Calculated properties

At the HSE12 level, trigonal ZrTi2S4Se2 [P3m1] shows a calculated band gap of 0.7 eV.